Computed values

| Compound | Symmetry | Theory | Remark | low-frequency dielectric constant |
|---|---|---|---|---|
| MgCdZn2O4 | I-42m | DFT-PBEsol | doubtful | 10 |
| Ti3F6Br5Cl | C2, monoclinic | PBE+D3(BJ) | doubtful | 16 |
| otavite (CdCO3) | - | DFT-PBEsol | - | 10 |
| Al4PAs2Sb | R3m, rhombohedral | DFT-PBE | doubtful | 12 |
| AlInGa2O6 | R3 | DFT-PBEsol | - | 14 |
| PbCa2O4 | Pbam, orthorhombic | DFT-PBE | - | 15 |
| Ga3InB2P6 | C2, monoclinic | DFT-PBEsol | doubtful | 13 |
| SnSiGeO6 | P1, triclinic | DFT-PBEsol | - | 6 |
| NbTaLu2O8 | P2, monoclinic | DFT-PBEsol | - | 18 |
| GaAl2Li3O6 | C2/m, monoclinic | DFT-PBEsol | - | 27 |
| SnMg2SiN4 | P2_1, monoclinic | DFT-PBEsol | - | 10 |
| Ga4As2BrCl | Pm, monoclinic | DFT-PBEsol | doubtful | 18 |
| B2PN | Cm, monoclinic | DFT-PBEsol | - | 9 |
| Mg2CaN2 | P-3m1, trigonal | DFT (r2SCAN) | - | 16 |
| GaAlF6 | R-3, rhombohedral | DFT-PBE | - | 6 |
| Sn3SiC4 | P-43m, cubic | DFT-PBEsol | - | 13 |